Calculated properties

According to r²SCAN+rVV10 shifted to the HSE06 gap, BaAg2PuCl8 (space group P-1, No. 2) has an index of refraction at 46° to the a-axis for a wavelength of 589 nm of 1.59, an index of refraction at 589 nm along a principal axis tilted 28° from b of 1.85 and a 589 nm refractive index for polarization 26° off the c-axis of 1.98.
At the hybrid DFT (HSE06) level, HfSnSe4 (space group C2/m) shows a theoretical VBM–CBM gap of 0.26 eV.
According to r²SCAN+U, CuCoGaO4 (space group Imma) has a theoretical VBM–CBM gap of 0.47 eV.
According to DFT (r2SCAN), Nb2MoO8 (space group P1, No. 1) has an effective electron mass at 11° to the a* axis of 0.91 m₀, a m_e* at 10° from b of 1.7 m₀ and an effective mass m_n* for electrons 11° away from the c axis of 2.5 m₀.
According to DFT (r2SCAN), SrMnN2 (space group Cmce, No. 64) has an asymptotic Curie temperature of -120 K.
According to DFT (r2SCAN), NiRu3Rh2 (space group P-1) has a N(E_F) of 1.10 per eV per atom.
At the r²SCAN+rVV10 level, K3NaSn3Se8 (space group P4/nbm) shows an electron DOS effective mass of 0.48 m₀, a conduction band effective density of states N_c at room temperature of 8.5e+18 cm⁻³, an energy distance from the lowest conduction band to the next of 0.00 eV, an effective mass (holes) of 1.8 m₀, a density-of-states mass m_d* for holes of 5.6 m₀ and an effective density of states in the valence band at room temperature of 3.3e+20 cm⁻³.
According to r²SCAN+rVV10 shifted to the HSE06 gap, K6RaBr8 (space group Fm-3m) has a refractive index in the long-wavelength limit of 1.62, an electronic contribution to the dielectric constant of 2.62, a refractive index at a wavelength of 589 nm of 1.64, a reciprocal dispersive power of 37, an optical absorption edge at 1 μm⁻¹ (direct transitions only) of 5.65 eV and a theoretical E_onset − E_g of 0.02 eV.
At the DFT (r2SCAN) level, Ba4PdIn (space group C2/c, No. 15) shows a mean Bader charge on barium atoms of 0.90 e, a mean Bader charge on palladium atoms of -1.51 e and a mean Bader charge on indium atoms of -2.11 e.
At the hybrid DFT (HSE06) level, BaPa2O6 (space group P-3m1, No. 164) shows a theoretical VBM–CBM gap of 4.90 eV.
According to r²SCAN+rVV10, Sr2LaIr (space group Amm2, No. 38) has an ε″ (interband, 3 eV) of 7.5 and an ε″ (interband, 5 eV) of 4.1.
At the DFT (r2SCAN) level, Ta2Mo2C3 (space group C2/m) shows an ε″ (interband, 0.5 eV) of 55, an ε″ (interband, 0.75 eV) of 42, an ε″ (interband, 1 eV) of 39, an ε″ (interband, 1.25 eV) of 37, an ε″ (interband, 1.5 eV) of 29 and an ε″ (interband, 2 eV) of 25.
At the DFT (r2SCAN) level, SrAu4Zn (space group C2/m, No. 12) shows an average interband dielectric loss factor ε″ over the 800–2500 nm band of 46.
According to DFT (r2SCAN), TlMgVO4 (space group F-43m) has a splitting of the top two valence bands of 0.00 eV.
According to r²SCAN+rVV10, PaSeBr2 (space group P21/m, No. 11) has an average electron effective mass of 14.00 m₀.
According to DFT (r2SCAN), AgAu4Zn3 (space group I4/mmm) has an intraband plasma frequency of 7.86 eV, a Fermi velocity v_F (rms) of 12.9 ×10⁵ m/s, a resistivity–mean free path product (ρλ) of 10.5 ×10⁻¹⁶ Ω m², a lowest Drude plasma frequency of 6.80 eV, a max. plasma freq. of 8.35 eV and a ρλ along the most favorable axis of 9.39 ×10⁻¹⁶ Ω m².
According to r²SCAN+rVV10, C12H12N2O5 (space group P-1) has a closest H–O contact distance of 1.03 angstrom, a closest C–H contact distance of 1.08 angstrom, a closest O–N contact distance of 1.23 angstrom, a closest C–O contact distance of 1.33 angstrom and a distance between nearest carbon atoms of 1.37 angstrom.
According to DFT (r2SCAN), YRh3 (space group R-3m, No. 166) has a single-crystal elastic constant C11 of 288 GPa, a single-crystal elastic constant C12 of 143 GPa, a single-crystal elastic constant C13 of 112 GPa, a single-crystal elastic constant C33 of 308 GPa, a single-crystal elastic constant C44 of 39.8 GPa and a single-crystal elastic constant C14 of 18.3 GPa.
According to DFT (r2SCAN), Na2Ca(SO4)2 (space group C2/c) has a single-crystal elastic constant C44 of 36.6 GPa, a single-crystal elastic constant C55 of 22.7 GPa, a single-crystal elastic constant C66 of 42.1 GPa, a single-crystal elastic constant C15 of 7.6 GPa, a single-crystal elastic constant C25 of 0.7 GPa and a single-crystal elastic constant C35 of 3.6 GPa.
According to r²SCAN+rVV10, Ba6In2OF (space group Fm-3m, No. 225) has an intensity reflection coefficient at 450 nm of 34 %, an intensity reflection coefficient at 550 nm of 43 %, an intensity reflection coefficient at 633 nm of 45 % and an intensity reflection coefficient at 650 nm of 46 %.
According to DFT (r2SCAN), Pd4PtIn (space group Cmmm, No. 65) has a Pd 4d projected DOS at the Fermi level (states/eV per Pd atom) of 0.92, a Pt 5d projected DOS at the Fermi level (states/eV per Pt atom) of 1.14, an In 5s projected DOS at the Fermi level (states/eV per In atom) of 0.096 and an In 5p projected DOS at the Fermi level (states/eV per In atom) of 0.16.
At the DFT (r2SCAN) level, Sc2TaGe2 (space group P4/mbm) shows an occupation n_3d per Sc atom of 1.9, an E_F-referenced center of mass of the occupied Sc 3d partial DOS of -1.79 eV, an occupation n_5d per Ta atom of 4.0, an E_F-referenced center of mass of the occupied Ta 5d partial DOS of -1.56 eV, an occupation n_4s per Ge atom of 1.3 and an E_F-referenced center of mass of the occupied Ge 4s partial DOS of -8.91 eV.
According to DFT (r2SCAN), ScHf2In3 (space group P4/mmm) has a modulus of rigidity (G) of 56.1 GPa, an elastic modulus (E) of 140 GPa, a Poisson's ratio (μ) of 0.25, a mass density of 9.57 g/cm^3, an inverse volume compressibility of 94.1 GPa and a universal elastic anisotropy index of 0.36.
According to DFT (r2SCAN), YIr2Zn4 (space group P42/mnm, No. 136) has a closest Ir–Zn contact distance of 2.55 angstrom and a closest Y–Ir contact distance of 3.04 angstrom.
According to DFT (r2SCAN), Cr2CoIr8 (space group C2/m, No. 12) has a magnetic moment of 0.00 μB/atom.
At the DFT (r2SCAN) level, Pt6SnSb (space group P4/mmm, No. 123) shows a worst-axis ρ_0λ of 32.8 ×10⁻¹⁶ Ω m².
At the r²SCAN+U+rVV10 level, Mg2NiI6 (space group P-31m) shows an average electron effective mass of 11.00 m₀.
According to DFT (r2SCAN), Ag2Cr3NbS8 (space group C2, No. 5) has a magnetic moment of 0.64 μB/atom.
According to DFT (r2SCAN), BaPd2H4 (space group I41/a, No. 88) has an optical dielectric constant (real part, 633 nm) of -1.5 and an Im(ε) at 633 nm of 7.1.
At the DFT (r2SCAN) level, Hf2Co2Ir2GaAl (space group P-4m2) (remark: metallic, and in good metals electrons carry most of the heat) shows a ratio of bulk to shear moduli (K/G) of 2.33, a longitudinal speed of sound of 4.81 km s⁻¹, a transverse sound velocity of 2.51 km s⁻¹, an average sound velocity of 2.81 km s⁻¹, a Θ_D of 341 K and a κ_ph,min of 0.91 W/(m·K).
At the DFT (r2SCAN) level, Rb2Cd(SeO3)2 (space group R-3m, No. 166) shows a closest Se–O contact distance of 1.70 angstrom, a closest Cd–O contact distance of 2.33 angstrom and a closest Rb–O contact distance of 2.97 angstrom.
According to r²SCAN+U, Ba5Y8Ni4O21 (space group I4/m, No. 87) has an occupation n_2p per O atom of 5.1 and a DOS-weighted average of E − E_VBM over occupied O 2p states of -2.23 eV.